First-principles data

InSe [Pnma] by DFT-PBEsol -> ρ 6.308 g/cm³, mean nearest-neighbour distance 2.703 angstrom, cell length a 9.614 angstrom, b-axis length 3.938 angstrom, lattice constant c 5.389 angstrom, shortest distance between indium and a neighbouring atom 2.703 angstrom [experiment: InSe (phase not stated): density = 5.55 g/cm³]
monoclinic Hf₂TaS₃Te₃ [Cm, No. 8] by rev-vdW-DF2 -> ρ 7.620 g/cm³, mean nearest-neighbour distance 2.620 angstrom, cell length a 19.05 angstrom, b-axis length 3.660 angstrom, lattice constant c 6.356 angstrom, angle β between the conventional lattice vectors a and c 90.00 °
Fe3IrPt3Ni5 [Pmmm] by DFT-PBEsol -> ρ 13.93 g/cm³, mean nearest-neighbour distance 2.518 angstrom, cell length a 3.716 angstrom, b-axis length 3.722 angstrom, lattice constant c 10.67 angstrom, mean Ir-site bond distance (CN = 12) 2.684 angstrom
tetragonal CdMgTe₂ [P4̄m2, No. 115] by DFT-PBEsol -> ρ 4.808 g/cm³, mean nearest-neighbour distance 2.793 angstrom, cell length a 4.585 angstrom, lattice constant c 6.439 angstrom, mean Mg-site bond distance (CN = 4) 2.786 angstrom
orthorhombic NbRe [Cmmm, No. 65] by DFT-PBE -> ρ 14.23 g/cm³, mean nearest-neighbour distance 2.762 angstrom, cell length a 3.187 angstrom, b-axis length 4.531 angstrom, lattice constant c 4.511 angstrom, mean Re-site bond distance (CN = 8) 2.766 angstrom [experiment: Nb0.5Re0.5 (alloy, σ, P42/mnm): density = 14.4 g/cm³]
tetragonal Mo₃Nb₃CN₅ [P4mm, No. 99] by DFT-PBEsol -> ρ 8.790 g/cm³, mean nearest-neighbour distance 2.150 angstrom, cell length a 3.017 angstrom, lattice constant c 13.46 angstrom, mean Mo-site bond distance (CN = 6) 2.178 angstrom
PbSnTe2 [Pmm2] by DFT-PBE -> ρ 6.993 g/cm³, mean nearest-neighbour distance 3.148 angstrom, cell length a 4.583 angstrom, b-axis length 6.497 angstrom, lattice constant c 4.635 angstrom, mean Te-site bond distance (CN = 6) 3.258 angstrom
SbAl3PAs3 [Pm] by DFT-PBEsol -> ρ 4.086 g/cm³, mean nearest-neighbour distance 2.458 angstrom, cell length a 6.849 angstrom, b-axis length 3.962 angstrom, lattice constant c 6.947 angstrom, angle β between the conventional lattice vectors a and c 98.83 °